Q: What does PBE give for the (010) facet of CoNiGeSi (Pmc21) (5.8 Å film) (remark: doubtful: it includes the strain energy of another functional's geometry)?
A: The specific surface energy is 2.2 J/m2.

Q: What does LDA+U give for N substituting for O (site 2 of 3) in CrO3 (Ama2) (16.7% N) (remark: doubtful)?
A: The computed width of the largest electronic gap close to EF is 1.014 eV.
Experimentally, undoped CrO3 (Ama2) has an optical gap of 2.0 eV (crystalline).

Q: What does LDA give for the (0001) surface of MoSn2 (P6222) (12.3 Å film)?
A: The specific surface energy is 1.3 J/m2.

Task: estimate the PW91 result for the (110) surface of HfPtSi (F-43m) (8.6 Å film).
Answer: IP 3.8 eV

Q: What does r²SCAN give for a (010)-oriented slab of zirconium(IV) oxide (about 8 Å thick, with W for the outermost Zr)?
A: The E_vac − E_CBM is 4.0 eV.

Q: What does PBE give for the (0001) facet of layered hexagonal aluminium nitride (6.3 Å film)?
A: The E_vac − E_CBM is 2.2 eV.
When AlN (wurtzite, P63mc) is measured, the electron affinity is 1.9 eV (298 K).

Task: estimate the LAK result for LaYZr2O7 (Imma) (remark: doubtful).
Answer: direction-averaged hole mass mh (harmonic mean) 0.906 m_e

Task: estimate the PET-MAD-S 1.6 (machine-learned potential) result for ε-Cu3Sn (Pmmn).
Answer: formation enthalpy 0.0 eV per atom
Measurements on Cu3Sn (Pmmn) find a formation enthalpy of -32.8 kJ/mol (orthorhombic Cu3Ti type).

Task: estimate the r²SCAN result for a neutral O interstitial in elemental tin (Fm-3m) (27-atom cell, from the pure elements) (remark: doubtful).
Answer: energy of formation -2.0 eV

Q: What does r²SCAN+rVV10 give for a Fe-on-Si substitution (site 6 of 7) in SnSi7C6Ge2 (Pm) (7.14% Fe) (remark: doubtful: the cells may differ in a second way, such as a distortion that only some of them made, so their differences needn't come from the stated change)?
A: The total spin moment per cell is 2.911 Bohr magnetons and the highest spin magnetic moment among all atomic sites is 2.306 Bohr magnetons.

Task: estimate the PBEsol result for the (11-20) facet of TiTaC2 (R-3m) (6.2 Å film).
Answer: N(E) within ~0.2 eV of EF 0.596 states/eV per atom

Task: estimate the PBE result for Ni3PSn2Cl (R3m).
Answer: lattice parameter a 5.505 Å and unit-cell parameter c 13.57 Å

Task: estimate the PBE result for a neutral Li interstitial in CdZnW2O8 (P2) (24-atom cell, from the pure elements).
Answer: energy of formation -0.7 eV

Q: What does PBE+D3(BJ) give for a neutral In-site vacancy in InGaPAs (R3m) (28-atom cell, from the pure elements)?
A: The energy of formation is 2.5 eV.

Task: estimate the PBE result for a Zr-on-Ti substitution in TiTaAl4 (Amm2) (16.7% Zr).
Answer: N(E) within ~0.4 eV of EF 0.433 states/eV per atom

Q: What does r²SCAN+D3(BJ) give for a P-on-Se substitution (site 2 of 2) in Bi3TeSe2 (P-3m1) (25% P)?
A: The computed width of the largest electronic gap close to EF is 0.204 eV and the computed E_gap (HOMO-LUMO) is 0.000 eV.